{"formula": "the reaction MoOCl4* → MoCl4* + O* on Mo(321) precovered with 5.4 Si per nm²", "case": "1.11 nm² cell", "xc": "harmonic transition-state theory on rev-vdW-DF2", "remark": "this method missed its lab check on clean surfaces' barriers; the barrier may be too high, as the path starts above the reactants' lowest state; may be too fast, as any rise to the separated fragments isn't counted; further bonds break past the saddle", "log10 of the reaction probability per gas-surface collision at 300 °C": 0.0}
{"formula": "ZnSe", "case": "H(i) defect, charge -1, C2v symmetry, local vibrational mode: the 2nd highest of 3", "xc": "PBEsol at r2SCAN's lattice", "remark": "the structure may be metastable in r2SCAN", "harmonic wavenumber for a supercell of 64 lattice sites with single-k-point sampling [cm⁻¹]": 1022}
{"formula": "GaAs", "case": "(H(i)–As(Ga)) defect complex, charge state 0, total spin 1/2, approximate point group C3v", "xc": "HSE06", "remark": "this charge is never the stable one", "net unpaired spin on all arsenic atoms combined [electrons]": 0.87, "net unpaired spin on all gallium atoms combined [electrons]": 0.13, "net unpaired spin on all hydrogen atoms combined [electrons]": 0.00}
{"formula": "p(2×2) buckled-dimer reconstruction of clean Si(100)", "case": "band of the C-C stretch of CH3 bonded to C (mixed with the N-C stretch of CH2 bonded to C and N; the 3rd highest in wavenumber of 3 such; 2 modes per cell) at the reacting site after the step Hf(NEtMe)4 → Hf(NEtMe)3* + NEtMe*, lateral cell size 1.2 nm²", "xc": "r2SCAN+rVV10", "remark": "the product may have lower forms", "ω_harm (intensity-weighted mean) [cm⁻¹]": 902, "ω_harm (D in place of H) [cm⁻¹]": 747}
{"formula": "rhombohedral perovskite LaAlO3", "case": "Re(Al) defect, chemical potentials referenced to the elemental phases", "xc": "HSE06", "remark": "a hybrid suits this metal reservoir poorly; not checked against measurements", "defect formation energy ΔHD,q (q = 0, EF = EV) [eV]": 6.92, "defect formation energy ΔHD,q (q = -1, EF = EV) [eV]": 11.66, "defect formation energy ΔHD,q (q = -2, EF = EV) [eV]": 16.68}
{"formula": "amorphous In-Ga oxide (In:Ga = 1:2)", "case": "In atom (bonded to 5 O and 1 H; to 6 O without the defect; 2.31 Å from the defect) at an O vacancy holding one H (charge +1; as H on metal; the missing O was bonded to 3 In and 1 Ga; nearest metals Ga at 1.9 Å, In at 2.1 Å, In at 2.3 Å, In at 2.7 Å and In at 3.6 Å)", "xc": "HSE06 on r2SCAN geometries", "remark": "such values missed their lab check, which had only other elements; a learned potential made the glass", "nuclear quadrupole interaction constant C_Q(¹¹⁵In) [MHz]": 337}
{"formula": "nitrogen vacancy near the Si3N4/Si(001) interface", "case": "z = 2.3 Å into a-Si3N4 (z = 0 at interface 2), bonding neighbors: 3 Si", "xc": "r2SCAN", "remark": "one site in one model; includes a wider rearrangement of the stack; the carrier is trapped on other atoms nearby; its rebonding leaves an atom further out short of a bond; the same calculation in HSE06 missed its lab check", "effective correlation energy U_eff at charge state 0 [eV]": 0.21}
{"formula": "O vacancy in the near-interface region of SiO2 on strained Si0.75Ge0.25(001) (matched to Si)", "case": "5.7 Å into the amorphous SiO2 from interface 1, total charge 0, reaction: Si-Si + HCl → Si-Cl + H-Si", "xc": "HISS", "remark": "one path at one site in one model; an end point may not be fully relaxed; may include a change elsewhere in the stack; more than one step, with one saddle converged; the reactants have a lower arrangement; not checked against measurements", "forward activation energy [eV]": 1.43}
{"formula": "clean AlN(000-1)-2×2 with Al adatoms", "case": "reaction AlCl3(g) → AlCl2* + Cl* (dissociative adsorption; AlCl2 goes to the N rest atom and Cl to the Al adatom) at an adatom and the nearest rest atom (bare Al and bare N), 1.00 nm² cell", "xc": "r2SCAN+rVV10", "ΔZPE (adsorbed reactants → transition state) [eV]": -0.02, "zero-point vibrational energy (ZPVE) correction to the transition state energy with respect to the isolated reactants [eV]": 0.01, "change in zero-point energy upon adsorption, before any reaction [eV]": 0.03, "ΔZPE_rxn (separated reactants → product) [eV]": 0.03}
{"formula": "(0001) face of wurtzite-structure ZnO after hydroxylation, carrying 5.6 OH bridges per nm²", "case": "surface Zn atom (bonded to 4 O; 1.2 Å below the adsorbate-free surface's top heavy atom; one of 4 alike) beside reacted Si2Cl6 (split into Cl5Si2 (on O) and Cl (on Zn)), 0.92 nm⁻² coverage", "xc": "r2SCAN ΔSCF on r2SCAN+rVV10 geometries", "remark": "its lab check passed, but had no case like this; the slab has an unscreened polarization field; the slab's own field lowers the top's lines by roughly 0.2 eV against the substrate's; other products may be lower", "Zn 2p3/2 chemical shift referenced to the substrate's own Zn 2p3/2 line [eV]": 0.38, "initial-state part of BE(Zn 2p3/2) − BE(substrate Zn 2p3/2) [eV]": 0.22}
{"formula": "O2(ad) on an Ir(211) slab preloaded with 1.6 acac ligands per nm²", "case": "1.82 nm² cell, acac: acetylacetonate", "xc": "RPBE//rev-vdW-DF2", "remark": "the same calculation in rev-vdW-DF2 missed its lab check on clean surfaces; an adsorbed state may be short-lived; only a state on top of the layer, and a chemisorbed one may have been missed; the layer has a lower arrangement that the search missed; the search may have missed a lower arrangement of the layer", "binding energy to the surface (negative if bound) [eV]": -0.21}
{"formula": "the reaction ScCp2Cl* → ScCp2* + Cl* on Al/Sc-terminated Al3Sc(111) precovered with 10.3 H per nm²", "case": "2.03 nm² cell", "xc": "optB88-vdW//rev-vdW-DF2", "remark": "the same calculation in rev-vdW-DF2 missed its lab check on clean surfaces' barriers; any barrier to entering the layer is left out", "ETS − E(gas-phase reactant) [eV]": -0.79}
{"formula": "bare amorphous InGaZnO4", "case": "band of the antisymmetric deformation of CH3 bonded to Ga (mixed with the antisymmetric deformation of CH3 bonded to Al; 2 modes per cell) at the reacting site before the step AlMe2* → AlMe* + Me* (earlier: AlMe3 monomer dissociates at its bond to Me), 1.2 nm² cell", "xc": "r2SCAN+rVV10", "remark": "such values missed their lab check in r2SCAN+rVV10; one small patch, and a learned potential made the glass", "ω_harm (intensity-weighted mean) [cm⁻¹]": 1441, "ω_harm (D in place of H) [cm⁻¹]": 1041}
{"formula": "HF2⁻-induced splitting of Hf(OH)3-OHf(OH)3 (HfO2 model cluster) at its Hf–O bond under aqueous conditions", "case": "4 additional explicit water molecules, 1 M etchant, pathway in which the metal first binds the incoming group", "xc": "LC-ωPBE-D3(BJ)/SMD//B3LYP-D4", "remark": "this method missed its lab check; includes the metal's uptake of water; the metal may hold too few waters; forms with a further bridge, which can be much lower, were left out", "Gibbs free energy of the product complex relative to the separated reactants at 25 °C [kJ mol⁻¹]": -167.5}
{"formula": "Sr-Hf co-doped wurtzite GaN with 8.33% Sr and 8.33% Hf on the cation sites", "case": "stress-free, Ga40Sr4Hf4N48 SQS supercell, one configuration", "xc": "r2SCAN+rVV10", "remark": "not checked against measurements", "open-circuit longitudinal sound velocity along the c axis [km/s]": 6.90}
{"formula": "the reaction PtF6(g) + 3/2 CH3OH(g) → Pt(s) + 3/2 CO(g) + 6 HF(g)", "xc": "ωB97M(2) with measured sublimation enthalpies", "remark": "the same calculation in ωB97M-V missed its lab check", "ΔHr at 298 K [eV]": -9.30}